When one impact of a neutral 12 eV He atom on p(2×2) asymmetric-dimer model of clean Si(100) (incident along the normal, on a line that passes 1.79 Å from Si at the top and 0.84 Å from Si 1.4 Å below the top, slab at 0 K, at the moment of the greatest force on the projectile) is calculated with RPBE on r2SCAN geometries (remark: not checked against measurements; one trajectory, not a mean), the potential energy relative to the slab at rest and the projectile at infinity is 6.19 eV. We ran r2SCAN-D4/SMD//B3LYP-D4 on the aqueous cleavage of the Si-Cl bond of Si(SiH3)3-Cl (a cluster model of silicon after a halogen's etch) by F⁻ (6 further explicit waters, etchant at 1 mol/L, associative path) (remark: this method missed its lab check; no saddle was found, so a constrained structure stands in for it) and found that its Gibbs free energy of the first transition state (Si-F bond formation) relative to the separated reactants at 25 °C is 25.1 kJ mol⁻¹ and its Gibbs free energy of TS2 (Si–Cl bond cleavage) relative to the separated reactants at 25 °C is 34.5 kJ mol⁻¹. We ran r2SCAN+rVV10 on antipolar Pbca Hf0.5Zr0.5O2 co-doped with 3.12% Gd on the cation sublattice and 1.56% F on the anion sublattice (σ = 0, single SQS configuration, Zr16Hf15GdO63F) and found that its average Bader charge of Gd is 2.22 e, its average Bader charge of Hf is 2.73 e, its average Bader charge of Zr is 2.69 e, its average Bader charge of O is -1.36 e and its average Bader charge of F is -0.82 e. We ran DFT-HSE06 on wurtzite GaN co-doped with Be (16.7% of cation sites) and Zr (16.7% of cation sites) (σ = 0, single SQS configuration, Ga32Be8Zr8N48) (remark: this method missed its lab check) and found that its calculated E_gap (counting any defect levels) is 3.30 eV. When one Ne atom on free-standing pristine monolayer 1T-PtSe2 is calculated with HSE06-D3(BJ) on r2SCAN+rVV10 geometries (remark: r2SCAN+rVV10 missed its lab check on the few such cases measured), the physisorption energy (negative if bound) is -0.042 eV. We ran r2SCAN ΔSCF on r2SCAN+rVV10 geometries on a surface O atom (bonded to H and 2 Al; donating an H bond to O; 3.4 Å below the adsorbate-free surface's top heavy atom) beside reacted HF (split into F (on Al) and H (on O)) on amorphous Al2O3 with 7.2 OH groups/nm² (adsorbate coverage of 0.90 per nm²) (remark: its lab check passed, but had no case like this; one small patch, and a learned potential made the glass; the surface is metastable, as it has a lower form; other products may be lower) and found that its binding energy E_b of the oxygen 1s level with respect to the vacuum level of the surface without adsorbates (calibrated to one measured line) is 537.07 eV, its O 1s binding energy shift relative to the substrate peak is 1.04 eV, its initial-state contribution to the O 1s core-level shift relative to the substrate peak is 0.49 eV and its ΔBE_final(O 1s) vs. substrate peak is 0.55 eV. We ran DFT-r2SCAN on a Zn atom (with a share of the trapped electrons; neighbours O at 2.02, 2.02 and 2.05 Å; nearest metal In at 2.71 Å; 1.7 Å from the defect) at an O vacancy (charge 0; the missing O was bonded to 2 In and 3 Zn; nearest metals Zn at 1.7 Å, In at 2.0 Å, Zn at 2.2 Å, Zn at 2.6 Å and In at 2.6 Å) in amorphous In-Zn oxide (In:Zn = 1:1) (remark: not checked against measurements; a learned potential made the glass; with the core hole its sign may differ) and found that its initial-state ΔBE(Zn 1s) vs. the Zn mean in the defect-free film is 0.96 eV and its initial-state Zn 1s core-level binding energy shift relative to the same atom in the defect-free structure is 0.70 eV. We ran optB88-vdW//rev-vdW-DF2 on adsorbed SiO on Si-terminated C54-TiSi2(111) (remark: the same calculation in rev-vdW-DF2 missed its lab check) and found that its energy of adsorption (negative = exothermic) is -2.22 eV and its energy of formation from H2O(g), SiH4(g) and H2(g) is -0.99 eV. When NH3* → NH2* + H* on Ru(0001) precovered with 9.8 NH/nm² (lateral cell area: 1.02 nm²) is calculated with harmonic transition-state theory on r2SCAN+rVV10//rev-vdW-DF2 (remark: the same calculation in rev-vdW-DF2 missed its lab check on clean surfaces' barriers; the layer rearranges into a higher form than its reference, and a lower one may exist), the log10 k_f(200 °C) in s⁻¹ is 1.4, the log10 k_f(300 °C) in s⁻¹ is 3.5, the log10 k_f(400 °C) in s⁻¹ is 5.0, the log10 of the reverse rate coefficient in s⁻¹ per surface site at 300 °C, for unit coverages of the reacting species is 6.2 and the log10 of the reactive sticking probability at 300 °C, assuming no blocking by the layer is -6.8. When a substitutional Ga impurity at the Al site in AlSb (charge state 0, defect concentration 1×10²⁰ cm⁻³, T = 300 K, within the RTA) is calculated with HSE06 (partly with r2SCAN force constants) + T-matrix and Boltzmann transport (remark: the same calculation in r2SCAN missed its lab check), the 50% accumulation frequency of the lattice thermal conductivity is 1.7 THz and the phonon MFP Λ at κ_cum/κ_L = 50% is 270 nm. We ran HSE06 ΔSCF on r2SCAN+rVV10 geometries on a C atom (in C9H10O2Ru; bonded to 2 H, C and Ru) of reacted RuCpEt(CO)2 (inserted into a surface Si-N bond) on amorphous Si3N4 with areal densities of 4.3 × 10¹⁴ NH2/cm² and 4.3 × 10¹⁴ NH/cm² (adsorbate coverage of 0.86 per nm²) (remark: not checked against measurements; one small patch, and a learned potential made the glass; the surface is metastable, as it has a lower form; other products may be lower) and found that its core-level C 1s binding-energy shift (relative to C bonded to 2 H, C and Ru in gaseous RuCpEt(CO)2) is -2.10 eV. We ran scalar-relativistic LDA on an isolated pair of neutral V and Xe atoms (lowest electronic state found, head-on collision, by centre-of-mass energy) (remark: not checked against measurements) and found that its apsis of the collision at 1000 eV is 0.615 Å and its apsis of the collision at 3000 eV is 0.4346 Å. When the scission of the Si-N bond of Si(NHSiH3)2(NH2)-NHSiH3 (a Si3N4 model cluster) by HF2⁻ in aqueous solution (1 M etchant, 3 more waters treated explicitly, associative channel) is calculated with PBE0-D3(BJ)/SMD//B3LYP-D4 (remark: this method missed its lab check; the change with temperature is unreliable; probably overstates the barrier, as another protonated group would leave first; ωB97M-V's Si-N barriers are far below those from measured etch rates), the common logarithm of the transition-state theory (TST) rate per bond per second in 1 molar etchant at 80 °C is 2.5. When cyclo[C(CH2CH3)(O)CHCCHCH]* → cyclo[C(CH2CH3)(O)CCCHCH]* + H* on Rh(211) is calculated with optB88-vdW//rev-vdW-DF2 (remark: not checked against measurements), the reaction energy relative to isolated adsorbed species, without coadsorbate interactions is -0.14 eV. We ran transition-state theory on HSE06-D3(BJ)//r2SCAN+rVV10 on bis(ethylcyclopentadienyl)ruthenium adsorbed on a full inhibitor layer of butanoic acid (bound by nPrCOOH + OH* → C4H7O2* + H2O; 3.4 per nm²), less one molecule per cell, on amorphous SiO2 with 4.1 OH/nm² (10 Pa gas pressure, 1.45 nm² cell) (remark: not checked against measurements; one patch of a glass that a learned potential made; the slab has a lower form; with estimated vibrations) and found that its log10 of the fractional coverage of physisorbed or chemisorbed intact molecules in equilibrium with the gas at 250 °C, not counting reactions is -7.6. We ran DFT-r2SCAN on a substitutional W impurity at the In site in monoclinic ZnGaInO4 (P2/m) (ordered cation arrangement, most stable geometry at each charge q) (remark: the supercell may bias an open shell's anisotropy; not checked against measurements) and found that its P_min (q = +2, E_F at VBM), lowest principal value of the elastic dipole tensor P_ij (P > 0 for expansion) is -4.7 eV, its P_2 (principal elastic dipole components ordered P_1 ≤ P_2 ≤ P_3, positive = expansive), q = +2, E_F = E_VBM is -0.8 eV and its highest elastic dipole principal value for the defect with charge +2, Fermi level at the top of the valence band (expansion positive) is 9.9 eV.